Calculated properties

crystal, space group, case, theory, remark, result
C, "Fd-3m, no. 227", "S(C)–Vac(C) complex, charge -1, spin 1/2, about D3d symmetry, nucleus: S with 6 C at 1.97 Å, part of the defect and with the most spin", HSE06, -, C_Q(³³S) -13.4 MHz; EFG asymmetry parameter η 0.00; Voronoi atomic spin population ρ 0.165 electrons; s-projected spin magnetization within the atom's PAW sphere 0.192 electrons; atomic p spin population ρ_p (PAW sphere) -0.010 electrons; d-projected spin magnetization within the atom's PAW sphere 0.007 electrons
"In/Ir(111) (single adatom, B step, triangular microfacet)", -, -, transition-state theory on r²SCAN+rVV10, this method missed its lab check on barriers; the program warned about an electronic state, hopping rate per path for step descent at 25 °C 1.9e+09 s⁻¹; hopping rate per path for step descent at 100 °C 6.9e+09 s⁻¹; hopping rate per path for step descent at 250 °C 2.9e+10 s⁻¹
gaseous SeH(OtBu), -, name: (tert-butoxo)hydridoselenium, binary-encounter-Bethe (BEB) theory on G0W0 levels//ωB97X-D3(BJ), not checked against measurements, total electron ionization cross section at 70 eV 17.9 Å²; total electron ionization cross section at 100 eV 17.4 Å²; total electron ionization cross section at 200 eV 13.7 Å²; total electron ionization cross section at 500 eV 7.95 Å²; total electron ionization cross section at 1000 eV 4.80 Å²
C on O's site with added H near the interface of amorphous SiO2 on amorphous InGaZnO4 (model 2), -, 3.4 Å into the amorphous InGaZnO4 from interface 2, HSE06, one site in one model; includes a wider rearrangement of the stack; not checked against measurements, energy required to remove the H atom to a free neutral atom at fixed defect charge +3 2.71 eV; energy required to remove the H atom to a free neutral atom at fixed defect charge +2 2.26 eV; energy required to remove the H atom to a free neutral atom at fixed defect charge +1 3.41 eV; energy required to remove the H atom to a free neutral atom at fixed defect charge 0 3.29 eV
"bare θ-TaN(0001), ending in Ta", -, "ordered monolayer of the carboxylic acid C11H5F17O2 (R-COOH → RCOO* + ½ H2, R = 1H,1H,2H,2H-perfluorodecyl), 3.36 molecules per nm², 1 per cell", rev-vdW-DF2, "this kind of calculation missed its lab check; a carboxylate has bent over, and binds through its carbon too", "SAM thickness (uncoated surface's top atom to molecules' top atom, H atoms excluded) 13.6 angstrom"
a-In-Ga-O (cation ratio In:Ga = 1:5), -, "O atom (bonded to 2 In and 2 Ga; 3.50 Å from the defect) at an O vacancy (charge +2; the missing O was bonded to 1 In and 2 Ga; nearest metals Ga at 1.9 Å, In at 2.2 Å, Ga at 2.3 Å, Ga at 3.2 Å and Ga at 3.3 Å)", HSE06 on r²SCAN geometries, such values missed their lab check; a learned potential made the glass, ¹⁷O quadrupolar coupling constant C_Q 2.98 MHz
the reaction Si2H6* + Cl* → SiH3SiH2* + HCl* on Si-terminated CoSi2(111) precovered with 9.0 Cl per nm², -, 1.12 nm² cell, rev-vdW-DF2, "this method missed its lab check on clean surfaces' barriers; the barrier may be too high, as the path starts above the reactants' lowest state; the surface itself rearranges; the layer rearranges into a higher form than its reference, and a lower one may exist; may include a further rebuilding of the surface; it binds differently on the clean surface", difference in gas-referenced transition-state energy between the covered and clean surfaces (covered − clean) 2.42 eV
Ge, Fd-3m, "ordered alloy with Bi on 1 of 16 Ge sites, neutral Ge15Bi cell of symmetry F-43m, in tension along [111], other stresses relaxed", RPBE, not checked against measurements; earlier instabilities weren't tested, ideal tensile strength σ_ideal at the first Cauchy stress maximum 8.63 GPa; ε_eng at peak tensile stress 16.2 %; solute-induced relative change in the host's ideal strength in tension -20.8 %
alpha-quartz O2Si, -, "S(O)–Cu(i) complex, defect charge 0, electron spin 1/2, point symmetry ~C1", DD-PBE0 on HSE06 geometries, this charge is never the stable one, net unpaired spin on all copper atoms combined 0.30 electrons; net unpaired spin on all oxygen atoms combined 0.23 electrons; net unpaired spin on all sulfur atoms combined 0.23 electrons; net unpaired spin on all silicon atoms combined 0.24 electrons
monoclinic Ga2O3, -, "Zr(Ga)–Vac(Ga) complex, energetically preferred configuration in each charge state", HSE06, not checked against measurements, "ΔV_rel (q = -2, E_F = E_V) 9.8 Å^3; relaxation volume (charge state -2, electron reservoir at the CBM) -5.1 Å^3; rate of change of the formation energy with equibiaxial tensile strain in (001), charge -2, Fermi level at the top of the valence band -68 meV/%; formation energy change per unit tensile strain under [100] uniaxial stress, q = -2, E_F at the valence band maximum -86 meV/%"
SiC, P63mc, "6H polytype, in tension along [0001], other stresses relaxed", r2SCAN, this method missed its lab check, ideal tensile strength σ_ideal at the first Cauchy stress maximum 48.4 GPa; ideal strength normalized by Young's modulus 0.085
the gas-phase reaction Cu(iPr-amd) → Cu + iPr-amd, -, "iPr-amd: N,N'-diisopropylacetamidinato", a collision-limit estimate on PBE0-D3(BJ), not checked against measurements, upper-limit estimate of log10(k_∞ / s⁻¹) at T = 400 °C -2.1
InAlP2, P-4m2, interstitial O, HSE06, -, distance between O and its nearest neighbor P in the 0 charge state 1.60 angstrom; distance between O and its nearest neighbor Al in the -2 charge state 1.83 angstrom
non-crystalline In–Ga–Zn oxide with [In]:[Ga]:[Zn] = 1:4:1, -, "Ga atom (neighbours O at 1.84, 1.85 and 1.86 Å; H at 1.67 Å; nearest metal Zn at 2.94 Å; 1.67 Å from the defect) at an O vacancy holding one H (charge +1; as H on metal; the missing O was bonded to 3 Ga; nearest metals Ga at 1.7 Å, Ga at 1.9 Å, Ga at 2.4 Å, Ga at 3.6 Å and Ga at 3.8 Å)", LAK on r²SCAN geometries, such values missed their lab check; a learned potential made the glass, ⁷¹Ga quadrupole coupling constant (C_Q) 28.3 MHz; EFG asymmetry parameter η 0.34
HfZrO4, Pc, "W on Hf's site, polar orthorhombic phase, Hf and Zr in alternate (001) planes, charge -2, spin 1, about C1 symmetry, nucleus: Zr with 7 O at 2.04 to 2.27 Å, 3.42 Å from the atom with the most spin", HSE06, this charge is never the stable one, Voronoi atomic spin population ρ 0.009 electrons; s-projected spin magnetization within the atom's PAW sphere 0.003 electrons; d-projected spin magnetization within the atom's PAW sphere 0.006 electrons
unmodified nickel (111), -, "ordered monolayer of the amine C6H7N (R-NH2 → RNH2*, R = phenyl), 4.81 molecules/nm², 2 per cell", rev-vdW-DF2, this kind of calculation missed its lab check, "SAM thickness (uncoated surface's top atom to molecules' top atom, H atoms excluded) 5.8 angstrom"
cyclo[C(CH3)(SiH2)CHCHCHCH]* → cyclo[C(CH3)(SiH)CHCHCHCH]* + H* over Si-terminated HfSi(210) in the b < c < a axis setting, -, -, harmonic transition-state theory on optB88-vdW//rev-vdW-DF2, the same calculation in rev-vdW-DF2 missed its lab check on barriers, "log10 of the forward rate coefficient in s⁻¹ at 200 °C 10.6; log10 of the forward rate coefficient in s⁻¹ at 300 °C 11.3; log10 of the forward rate coefficient in s⁻¹ at 400 °C 11.8; log10 k_b (s⁻¹ per site, unit coverages) at 300 °C 10.1"
Ru(acac)2(CO)2 adsorbed on Ru(10-11), -, acac: acetylacetonate, optB88-vdW//rev-vdW-DF2, the same calculation in rev-vdW-DF2 missed its lab check, "adsorption energy E_ads (negative = bound) -4.29 eV; formation energy referenced to solid Ru and gas-phase CH4, H2O and H2 9.49 eV"
cleavage of the Si–O bond by aqueous HF2⁻ in the Si(OSiH3)F2-OSiH3 cluster model of SiO2, -, "no further explicit waters, etchant at 1 mol/L, associative path", r²SCAN-D4/SMD//B3LYP-D4, "this method missed its lab check; with so few waters the separated reactants lie too high, so the etchant seems too reactive", "G_rel of the 3rd TS (Si-O bond-breaking step, T = 25 °C, zero at isolated reactants) -12.0 kJ mol⁻¹; product-complex free energy at 25 °C, referenced to the free reactants -33.5 kJ mol⁻¹"
Si, -, "Au(Si)–Li(i) complex, charge -1, Cs but nearly C3v symmetry, atom: the defect's Li, with 1 Au and 9 Si as neighbours", RPBE at r²SCAN's lattice, -, "Einstein frequency along the stiffest axis (all other atoms fixed, 64-site supercell, single k-point) 450 cm-1"
"initially bare NbN(100) after substitution of 2.6 N per nm², each by 3 Cl", -, "removal of one surface atom as NbCl5(g), cell area 0.78 nm²", r²SCAN+rVV10, not checked against measurements; an upper bound, "removal energy of the most easily removed site found, with surface species providing any ligands 6.04 eV"
monoclinic (P21/c) HfO2 with Y on 12.5% of the cation sites and Mo on 6.25% of the cation sites, -, "stress-free, one quasi-random Hf26Y4Mo2O64 cell", r2SCAN, not checked against measurements, energy referenced to the polar Pca21 structure -42.4 meV per formula unit
m-HfO2(-111) + 0.8 HBr nm⁻² (added to the bare surface), -, "recoil ejection of OH from the surface, 1.31 nm² cell, 0 K, one simulation of a 7.527 eV kick along the outward normal to the whole OH unit, which is anchored by 2 O-Hf bonds and whose O sits 1.11 Å below the top atom", r²SCAN molecular dynamics, -, kinetic energy of OH along the surface normal at t = 69.89 fs 0.81 eV
GaInO4Zn, "R3m, no. 160", "point defect N(O), ordered model, O site coordinated by 3 Ga and 1 Zn, charge state -1", PBEsol (partly with r²SCAN force constants) + T-matrix, "not checked against measurements; the defect's scattering is probably a little low; a charged defect's resonance can depend on the cell's size; the real, disordered material conducts heat much less well", "frequency of the lowest phonon-scattering resonance, sharp or broad, determined from scattering phase shifts 2.4 THz"
"aqueous conversion of [Ge(C7H4O3)(OH)3]⁻ (trigonal bipyramidal, singlet, ligand bound by 1 carboxyl O and 1 phenolic O) to [Ge(C7H5O3)(OH)4]⁻ (trigonal bipyramidal, singlet, ligand bound by 1 carboxyl O, protonated at phenolic O)", -, "balanced by liquid water; ligand, in any protonation state: salicylate", r²SCAN-D4/SMD//B3LYP-D4 with no outer waters, not checked against measurements, standard ΔG at 25 °C -4.8 kJ mol⁻¹
aqueous reaction H2O2 + Si(OH)3(OSi(OH)2(NHSiH3)) → SiH3(NH2) + Si(OH)2(OOH)(OSi(OH)3), -, "solutes in molecular (undissociated) form, 1 M in pure water, implicit solvation only", DLPNO-CCSD(T)/CBS//B3LYP-D4 plus ωB97M-V/SMD solvation, checked against only a few measurements, Δ_rG(25 °C) -12.7 kJ mol⁻¹
bare hexagonal La2O3(0001), -, "ordered monolayer of the carboxylic acid C11H5F17O2 (R-COOH → RCOO* + H*, R = 1H,1H,2H,2H-perfluorodecyl, H* on a surface anion)", r²SCAN+rVV10 on rev-vdW-DF2 geometries, "this kind of calculation missed its lab check; at one density or more, includes a rearrangement of the surface", "surface coverage that minimizes the energy per molecule (out of 2.49, 2.99 and 3.74) 3.74 molecules/nm²"
InP, "F-43m, no. 216", "F interstitial at the In-core 30° Shockley partial dislocation, Burgers vector 1/6⟨112⟩, line along ⟨110⟩, glide plane (111), core structure: glide set, with its core atoms paired along the line, one defect per 16.7 Å of line", HSE06 on r²SCAN geometries, "the same calculation in r2SCAN missed its lab check in Si; includes the potential of a charged line, which depends on the cell", binding energy to the dislocation (positive = attractive) at a Fermi level 0.83 eV above the VBM 1.68 eV; binding energy to the dislocation (positive = attractive) at a Fermi level 1.33 eV above the VBM 0.68 eV
Mo((CH3)3CN)2(N(CH3)2)2 adsorbed on Si-terminated tetragonal MoSi2(112) precovered with 19.4 Mo per nm², -, 1.65 nm² cell, rev-vdW-DF2, an adsorbed state may be short-lived, total net Bader charge summed over the adsorbate atoms -1.73 e; change in work function due to adsorption -1.15 eV; maximum harmonic vibrational wavenumber of the adsorbate 3074 cm-1
Mo(110) (clean surface), -, "Si atom (bonded to 3 O and C) of intact adsorbed (3-aminopropyl)triethoxysilane, adsorbed at a surface density of 0.65 × 10¹⁴ per cm²", r²SCAN on r²SCAN+rVV10 geometries, -, "net Bader charge of the silicon atom in the ground state 2.96 e; q_Bader(Si) with the core hole (hole charge included) 2.52 e; screening electrons gained by the adsorbate with the core hole (Bader count, which overstates charge transfer) 0.79"
the aqueous cleavage of the Al-N bond of Al(OH)F(H2O)-NHAl(OH)2(H2O) (a cluster model of AlN) by HF with H3O⁺, -, "3 further explicit waters, etchant at 1 mol/L, its parts already together, a path on which the metal first binds the new group", r²SCAN-D4/SMD//B3LYP-D4, "this method missed its lab check; the metal has fewer neighbors than in many solids, so may react far more easily than its film; the metal may hold too few waters; ωB97M-V's barriers on metals are below measured ones; forms with a further bridge, which can be much lower, were left out", "overall free-energy barrier ΔG‡ (25 °C, largest climb from the reactants or any earlier minimum) 53.4 kJ mol⁻¹; per-bond log10 TST rate (rate in s⁻¹) for 1 M preassociated etchant at T = 25 °C 3.4"
monoclinic O2Zr, "P21/c, no. 14", "N(O)–Sc(Zr) complex, charge -1, spin 1/2, on the O site with 4 Zr at a mean 2.21 Å, about C1 symmetry, nucleus: O with 3 Zr at 2.05 to 2.18 Å, 2.83 Å from the atom with the most spin", r²SCAN on HSE06 geometries, this charge is never the stable one; in a test radical the isotropic part was over 25% off the all-electron value, isotropic ¹⁷O hyperfine constant A_iso -8.63 MHz; ¹⁷O dipolar hyperfine coupling T (A∥ = a_iso + 2T) -5.31 MHz